Simulation summary

Crystal & System & Method & Remark & Result \\
\hline
amorphous Ga-Zn oxide (Ga:Zn = 5:1) & H on metal at an O vacancy holding one H (charge +1) & r2SCAN & such values missed their lab check, which had only other elements; a learned potential made the glass; some sites include a lasting rearrangement of the glass & ²H NQCC magnitude abs(C_Q), averaged over the 3 sites where it is bonded to 1 Ga and 1 Zn 0.081 MHz \\
amorphous indium gallium oxide with an atomic In:Ga ratio of 1:5 & H on metal at an O vacancy holding one H (charge +1) & LAK on r2SCAN geometries & such values missed their lab check, which had only other elements; a learned potential made the glass; some sites aren't minima in HSE06; some sites include a lasting rearrangement of the glass & average absolute value of C_Q(²H) across 24 sites 0.078 MHz; minimum magnitude of the ²H quadrupolar coupling constant C_Q over 24 sites 0.043 MHz; ²H C_Q magnitude (max. of 24 sites) 0.103 MHz; site-to-site variation in the absolute ²H quadrupole coupling constant C_Q (1σ, 24 sites) 0.013 MHz; mean ²H abs(C_Q), 5 sites bonded to 1 Ga 0.078 MHz; mean ²H abs(C_Q), 13 sites bonded to 2 Ga 0.079 MHz \\
amorphous indium zinc oxide with an atomic In:Zn ratio of 1:1 & H on metal at an O vacancy holding two H (charge +2) & HSE06 on r2SCAN geometries & such values missed their lab check, which had only other elements; a learned potential made the glass; some sites aren't minima in HSE06; some sites include a lasting rearrangement of the glass & average absolute value of C_Q(²H) across 7 sites 0.047 MHz; minimum magnitude of the ²H quadrupolar coupling constant C_Q over 7 sites 0.038 MHz; ²H C_Q magnitude (max. of 7 sites) 0.061 MHz; site-to-site variation in the absolute ²H quadrupole coupling constant C_Q (1σ, 7 sites) 0.008 MHz \\
amorphous Ga-Zn oxide (Ga:Zn = 1:5) & H on metal at an O vacancy holding two H (charge 0) & r2SCAN & such values missed their lab check, which had only other elements; a learned potential made the glass; most sites include a lasting rearrangement of the glass & mean ²H abs(C_Q), 4 sites bonded to 3 Zn 0.048 MHz \\
amorphous indium gallium oxide with an atomic In:Ga ratio of 3:1 & H on metal at an O vacancy holding two H (charge 0) & LAK on r2SCAN geometries & such values missed their lab check, which had only other elements; a learned potential made the glass & average absolute value of C_Q(²H) across 16 sites 0.072 MHz; minimum magnitude of the ²H quadrupolar coupling constant C_Q over 16 sites 0.033 MHz; ²H C_Q magnitude (max. of 16 sites) 0.110 MHz; site-to-site variation in the absolute ²H quadrupole coupling constant C_Q (1σ, 16 sites) 0.022 MHz; mean ²H abs(C_Q), 6 sites bonded to 2 In 0.060 MHz; ²H NQCC magnitude abs(C_Q), averaged over the 7 sites where it is bonded to 1 In and 1 Ga 0.085 MHz \\
amorphous gallium zinc oxide with an atomic Ga:Zn ratio of 2:1 & H on metal at interstitial H (charge -1) & HSE06 on r2SCAN geometries & such values missed their lab check, which had only other elements; a learned potential made the glass; some sites include a lasting rearrangement of the glass; most sites probably have a lower form & average absolute value of C_Q(²H) across 32 sites 0.071 MHz; minimum magnitude of the ²H quadrupolar coupling constant C_Q over 32 sites 0.043 MHz; ²H C_Q magnitude (max. of 32 sites) 0.091 MHz; site-to-site variation in the absolute ²H quadrupole coupling constant C_Q (1σ, 32 sites) 0.012 MHz; mean ²H abs(C_Q), 10 sites bonded to 1 Ga 0.075 MHz; mean ²H abs(C_Q), 5 sites bonded to 2 Ga 0.076 MHz \\
amorphous In-Ga-Zn oxide (In:Ga:Zn = 1:4:1) & H on metal at an O vacancy holding one H (charge +1) & r2SCAN & such values missed their lab check, which had only other elements; a learned potential made the glass; some sites include a lasting rearrangement of the glass & ²H NQCC magnitude abs(C_Q), averaged over the 3 sites where it is bonded to 1 Ga and 1 Zn 0.084 MHz; ²H NQCC magnitude abs(C_Q), averaged over the 3 sites where it is bonded to 1 In and 1 Ga 0.068 MHz \\
amorphous oxide with a metal composition of In:Ga:Zn = 2:3:1 & H on metal at an O vacancy holding two H (charge +2) & HSE06 on r2SCAN geometries & such values missed their lab check, which had only other elements; a learned potential made the glass; some sites include a lasting rearrangement of the glass & average absolute value of C_Q(²H) across 8 sites 0.076 MHz; minimum magnitude of the ²H quadrupolar coupling constant C_Q over 8 sites 0.063 MHz; ²H C_Q magnitude (max. of 8 sites) 0.104 MHz; site-to-site variation in the absolute ²H quadrupole coupling constant C_Q (1σ, 8 sites) 0.014 MHz \\